MgLi2GeS4 in I-42m by DFT (PBEsol) => volumetric mass density 2.442 g cm⁻³, average nearest-neighbor distance 2.297 Å, unit cell dimension a 5.430 Å, avg. NN distance at the Ge site (4 neighbors) 2.227 Å
PdPtFe6 in P-6m2 by PBEsol+SOC => total magnetic moment per atom 2.1 μB per atom